First-principles data

Compound, Symmetry, Case, Method, Result
Be4Se3O, P-43m, +1% uniaxial strain along [110], LDA, E_strained − E_unstrained 0.738 meV per atom; uniaxial stress (tension positive) 1.735 GPa
Ga4NP2As, "Cm, #8", +1.2% biaxial strain in the (001) plane, PBEsol, "E_strained − E_unstrained 2.695 meV per atom; average in-plane normal stress (+ tensile, − compressive) 1.958 GPa"